DFT results

| Formula | Space group | System | Theory | Distance between the Cu-Cu neighbours that the load stretches most (at 8.1% tensile strain) [Å] | Distance between the Cu-Cu neighbours that the load stretches most (at 8.8% tensile strain) [Å] | Distance between the Cu-Cu neighbours that the load stretches most (at 10% tensile strain) [Å] |
|---|---|---|---|---|---|---|
| Cu | Fm-3m | ordered alloy formed by replacing 1 out of every 16 Cu atoms with Ag, neutral Cu15Ag cell of space group Im-3m, uniaxial tension along [110], other stress components relaxed | r²SCAN | 2.764 | 2.785 | 2.827 |